Computed values

## In2Al3GaP4As2 (#5)
LDA results
harmonic average of the effective mass of holes over crystal directions: 0.202 m_0

## intermetallic Y8Al (#139)
PET-OMat-S (machine-learned potential) results
V/N: 30 Å^3/atom

## intermetallic V5Ir (#65), (010) slab, 12.5-Å-thick slab
HSE06 results
WF: 4.9 eV

## In5Ga3As8 (P3m1), neutral As vacancy (next to 4 In), 32-atom cell, from the pure elements
HSE06 results
remark: doubtful: it includes the strain energy of another functional's geometry
formation energy: 2.6 eV

## K2MoCl4Br2 (#12)
WC results
magnetization M: 0.2 μB per atom

## intermetallic CaYAu2Ga4 (#38), Au_Ca^× center, 32-atom simulation cell, with respect to the elemental phases
PBEsol results
formation energy: 2.4 eV

## MnPd4CuNi3 (Fmm2)
MACE-MPA-0 (machine-learned potential) results
bulk modulus: 161 GPa

## RhPt4 (I4/m), (110) surface, 13.1 Å film
LDA results
WF: 5.5 eV

## beta-Na2ThF6, (10-10) slab, 20.7-Å-thick slab
r2SCAN results
VBM depth below vacuum: 8.3 eV

## intermetallic NiPtAl (#62)
HSE06 results
ΔH_f: -0.8 eV per atom

## intermetallic Ca5ZnIn4 (#123), (110) slab, 8.0-Å-thick slab
r2SCAN results
remark: doubtful: the cells may differ in a second way, such as a distortion that only some of them made, so their differences needn't come from the stated change
WF: 3.5 eV

## intermetallic FeAu5 (#12)
PBEsol+DMFT results
largest screened d-shell local moment in the paramagnetic phase: 2.783 Bohr magnetons
highest instantaneous on-site magnetic moment of the d electrons: 2.877 Bohr magnetons

## RhNi3Al4 (P4/mmm), Co substituting for Ni (site 1 of 2), 1 in 12
r2SCAN results
substitution energy: 0.4 eV

## Fe2RuNi2Cu (C2)
v2-sregTM results
magnetization M: 0.8 μB per atom

## intermetallic LaAc (#123)
r2SCAN results
bulk modulus: 23 GPa

## Sr2AuN (strontium gold nitride) (#166), (11-20) slab, 5.7-Å-thick slab
vdW-DF2 results
remark: doubtful: it includes the strain energy of another functional's geometry
surface energy: 0.8 J/m^2

## Zr2BN (#63), (001) slab, 4.8-Å-thick slab
HSE06 results
computed bandgap: 0.0 eV

## In6GaAs2Sb5 (#8), V_Sb^× center (site 5 of 5), 42-atom simulation cell, with respect to the elemental phases
LDA results
remark: doubtful: it includes the strain energy of another functional's geometry
formation energy: 2.3 eV

## InBi3S2SeTe3 (#44)
PBEsol results
V/N: 28 Å^3/atom

## Zn2SnSiN4 (#82), V_Sn^× center, 40-atom simulation cell, with respect to the elemental phases
HSE06 results
remark: doubtful: it includes the strain energy of another functional's geometry
formation energy: 6.9 eV

## Hf2Zr2MoC5 (hafnium zirconium molybdenum carbide) (#160), V_C^× center (site 4 of 5), cell size N_atoms = 30
r2SCAN results
average outward relaxation of the first-neighbor shell around the defect: 0.188 Å
maximum atomic displacement in the host lattice: 0.295 Å

## intermetallic LaAu2 (#74), (110) slab, 9.8-Å-thick slab
HSE12s results
WF: 3.3 eV

## Sr2Sc2O5 (strontium scandium oxide) (#12)
HISS results
computed bandgap: 6.0 eV

## barium indate (#12), Pb_In center, substituted fraction x = 1/8
HSE06 results
unit cell dimension a: 12.00 Å
unit-cell parameter b: 4.328 Å
c-axis lattice parameter: 6.412 Å
average distance from the impurity site to the 5 nearest atoms: 2.267 Å
change in cell volume per atom: 1.620 %